Computed values

Within rev-vdW-DF2, the band of the Mo-O stretch of O bonded to Mo (one mode per cell) at the reacting site after the step MoF6 → MoF5* + F* on bare monoclinic HfO2 (-111) slab (cell area 1.3 nm²) (remark: such values missed their lab check in r2SCAN+rVV10; other bonds also changed, which the equation doesn't show; the product may have lower forms) is found to have a harmonic wavenumber of 1026 cm⁻¹.
Within transition-state theory with Eckart tunneling on r2SCAN-D4//ωB97X-D3(BJ), the gas-phase protolysis Rh(EtCp)(chd) + HI → Rh(chd)I + EtCpH (EtCpH: 1-ethylcyclopentadiene, chd: 1,3-cyclohexadiene) (remark: the same calculation in ωB97M-V missed its lab check on rates) is found to have a log10 of the high-pressure-limit rate constant (cm³ molecule⁻¹ s⁻¹) at 100 °C of -18.1, a log10 of the high-pressure-limit rate constant (cm³ molecule⁻¹ s⁻¹) at 200 °C of -17.2, a log10 of the high-pressure-limit rate constant (cm³ molecule⁻¹ s⁻¹) at 300 °C of -16.6 and a log10 of the high-pressure-limit rate constant (cm³ molecule⁻¹ s⁻¹) at 400 °C of -16.2.
Germanium diffusing by the vacancy mechanism in Ta2C (P-3m1) (on the Ta sublattice, in a pair with one Ta vacancy) was studied in r2SCAN, where its Ge magnetic moment in the lowest-energy configuration equals 0 μ_B, its defect-induced volume change upon relaxation, lowest-energy state equals -1.7 Å^3, its minimum Ge-Ta distance in the ground state equals 2.68 Å and its minimum Ge-C distance in the ground state equals 2.99 Å.
A Ga atom (neighbours O at 1.79, 1.89 and 1.91 Å; nearest metal Zn at 2.69 Å; 1.82 Å from the defect) with the most spin in its sphere at an O vacancy holding one H (charge 0; as H on metal; the missing O was bonded to 1 In, 1 Ga and 2 Zn; nearest metals Ga at 1.8 Å, Zn at 1.9 Å, Zn at 2.2 Å, In at 2.4 Å and Zn at 3.4 Å) in amorphous InGaZnO4 generated with a cooling rate of 270 K/ps was studied in LAK on r2SCAN geometries (remark: a learned potential made the glass; it may ionize in a larger cell; this form is never the stable one in HSE06), where its s-like net spin within the atom's PAW radius equals 0.069 electrons, its p spin population ρ_p inside the atom's PAW sphere equals 0.072 electrons and its d-orbital spin population in the atom's PAW sphere equals 0.010 electrons.